DFT results

Calculations on tetragonal CuIn2AsTe2 (I-4m2, tetragonal) (temperature: 300) with Boltzmann equation in PET-MAD, on a structure that the potential relaxed and DFT didn't (remark: without scattering by electrons) yield an average lattice thermal conductivity at 300 K from the Boltzmann transport equation with a machine-learned potential of 9.04 W/(m K), a κph at 300 K along the most thermally conductive direction, from the BTE using a machine learning potential (MLP) of 9.70 W/(m K), a lattice thermal conductivity along the least conductive direction at 300 K (BTE, machine-learned potential) of 7.74 W/(m K), a κL anisotropy (max/min) at 300 K from the phonon BTE with an ML potential of 1.25, an average lattice thermal conductivity without isotope scattering at 300 K from the Boltzmann transport equation with a machine-learned interatomic potential of 9.14 W/(m K) and a lattice thermal conductivity along the a axis at 300 K from the Boltzmann transport equation with a machine learning interatomic potential of 9.70 W/(m K).
Calculations on monoclinic ordered CdGeAs1.5P0.5 (C2, monoclinic) (temperature: 300) with Boltzmann equation in PET-MAD, on a structure that the potential relaxed and DFT didn't yield an average lattice thermal conductivity at 300 K from the Boltzmann transport equation with a machine-learned potential of 7.67 W/(m K), a κph at 300 K along the most thermally conductive direction, from the BTE using a machine learning potential (MLP) of 8.03 W/(m K), a lattice thermal conductivity along the least conductive direction at 300 K (BTE, machine-learned potential) of 7.13 W/(m K), a κL anisotropy (max/min) at 300 K from the phonon BTE with an ML potential of 1.13, an average lattice thermal conductivity without isotope scattering at 300 K from the Boltzmann transport equation with a machine-learned interatomic potential of 7.79 W/(m K) and an average phonon linewidth as a percentage of frequency at 300 K from a BTE calculation with a machine learning potential (MLP) of 1.20 %.